Computed values

Q: What does optB88-vdW give for cinnabar HgTe (+2.4% shear strain between [11-20] and [0001])?
A: The E(ε) − E(0) is 0.901 meV atom⁻¹ and the shear stress τ is 0.363 GPa.

Task: estimate the HISS+SOC result for SrCaI4 (P2/m) (-1% biaxial strain in the (100) plane).
Answer: calculated smallest direct gap 4.794 eV

Q: What does GGA-PBEsol give for CoSi (Pnma, #62) (-0.5% uniaxial strain along [010])?
A: The min. optical phonon freq. at Γ (imag. as negative) is 142.7 cm-1.

Q: What does SevenNet-l3i5 (machine-learned potential) give for SrCa3Ag8 (Cm)?
A: The shear sound speed (polycrystalline) is 1.492 km s⁻¹ and the Debye temperature from elastic wave velocities is 172.1 K.

Q: What does GGA-PBEsol give for BeGeOs (I4mm, #107)?
A: The min. optical phonon freq. at Γ (imag. as negative) is 179.3 cm-1, the orientationally averaged electronic relative permittivity ε$_r$,∞ is 18.05, the average lattice thermal conductivity at 300 K is 27.67 W m-1 K-1, the basal-plane (⊥ c) lattice thermal conductivity at T = 300 K is 29.20 W m-1 K-1, the c-axis phonon thermal conductivity κ$_{ph}$ at T = 300 K is 24.61 W m-1 K-1 and the isotropic average of the lattice thermal conductivity tensor at 300 K in the absence of isotopic disorder is 31.43 W m-1 K-1.

Task: estimate the r²SCAN result for HfTe (P$\bar{6}$m2, #187) (at 2 GPa).
Answer: density of states within about 0.2 eV of the Fermi energy 0.108 states/eV per atom

Q: What does B1WC give for BInPSb (R3m, #160) (-1% uniaxial strain along [0001])?
A: The calculated E$_{gap}$ is 1.24 eV.

Task: estimate the rVV10 result for MoS$_3$SeTi (P3m1, #156).
Answer: elastic stiffness constant C$_{33}$ 53.33 GPa, elastic stiffness constant C$_{44}$ 7.79 GPa and Poisson's ratio (Hill) 0.290